DFT results

* V4As3 (space group Cmcm), no spin: r²SCAN G-modulus 81.3 GPa, Young's modulus 210 GPa
* ScTaN2 (space group P63/mmc): r²SCAN G-modulus 211 GPa, Young's modulus 511 GPa
* SrNi₄B₄ (space group P4₂/n, tetragonal): r²SCAN G-modulus 80 GPa, Young's modulus 208 GPa
* ZnTiN₂ (space group Pmc2₁, orthorhombic): r²SCAN G-modulus 63 GPa, Young's modulus 169 GPa
* Ba₃Mn₂Ta₂O₁₂ (space group Pn-3m, cubic): r2SCAN+U G-modulus 125 GPa, Young's modulus 304 GPa
* CrOsO₄ (space group Pnc2, orthorhombic): r2SCAN+U G-modulus 116 GPa, Young's modulus 299 GPa
* Fe₄Ge₃O₁₂ (space group P1, triclinic): r2SCAN+U G-modulus 65 GPa, Young's modulus 171 GPa
* ordered ZnSe₀.₅S₀.₅ (space group I-42d, tetragonal): r2SCAN+rVV10 G-modulus 32 GPa, Young's modulus 85 GPa
* Li₃TiN₂ (space group Ia-3, cubic): r²SCAN G-modulus 73 GPa, Young's modulus 180 GPa
* InOsO₄ (space group I4₁md, tetragonal): r²SCAN G-modulus 68 GPa, Young's modulus 183 GPa
* TiV₂Al (space group F-43m, cubic): r²SCAN G-modulus 49.9 GPa, Young's modulus 132 GPa
* ordered Mg₀.₁₂₅Zn₀.₈₇₅Co₂S₄ (space group P-43m, cubic): r²SCAN G-modulus 60 GPa, Young's modulus 154 GPa
* MgSO₃·5H₂O (space group P1, triclinic): r2SCAN+rVV10 G-modulus 17 GPa, Young's modulus 43 GPa
* Li₂MgAs₂ (space group C2/m, monoclinic): r2SCAN+rVV10 G-modulus 26 GPa, Young's modulus 68 GPa
* VPS₃ (space group R-3, rhombohedral): r2SCAN+rVV10 G-modulus 23 GPa, Young's modulus 56 GPa
* YAgO₂ (space group P6₃/mmc, hexagonal): r²SCAN G-modulus 31 GPa, Young's modulus 84 GPa
* Bi₂Se₃ (space group Fddd, orthorhombic): r2SCAN+rVV10 G-modulus 19 GPa, Young's modulus 47 GPa [measured: Bi2Se3 (R-3m): Young's modulus 110.2 GPa (Se-deficient, Bi-rich, c-axis-oriented film on InP(111), nanoindentation)]
* Ti₂Nb₇WSe₁₆ (space group P-6m2, hexagonal): r2SCAN+rVV10 G-modulus 55 GPa, Young's modulus 134 GPa
* VAsO₄ (space group I4₁md, tetragonal): r2SCAN+U G-modulus 121 GPa, Young's modulus 308 GPa
* Ir₄O (space group Pm-3m, cubic): r²SCAN G-modulus 39 GPa, Young's modulus 113 GPa
* Mn3Zn (space group P4/mmm): r²SCAN G-modulus 57 GPa, Young's modulus 140 GPa
* FrK₂As (space group Fm-3m, cubic): r²SCAN G-modulus 8 GPa, Young's modulus 21 GPa
* Nb8Mn12Be3Zn (space group P2/m): PBEsol G-modulus 101 GPa, Young's modulus 267 GPa
* ordered Ta₀.₆Nb₀.₄Ir₃ (space group R-3m, rhombohedral): r²SCAN G-modulus 229 GPa, Young's modulus 564 GPa